Crystal; Space group; Functional; Result
C14H30CoN2O16; P-1; r2SCAN+U+rVV10; calculated minimum direct energy gap 3.15 eV
CH2O2·HF; Pnma; r2SCAN+rVV10; calculated minimum direct energy gap 6.22 eV
SbP4O12; P21; HSE06; "calculated minimum direct energy gap 1.33 eV; calculated energy gap including spin-orbit interaction 1.26 eV"
Br4CsInSn; I4mm; HSE06; "calculated minimum direct energy gap 1.65 eV; calculated energy gap including spin-orbit interaction 1.45 eV; calculated E_g^dir (with SOC) 1.45 eV"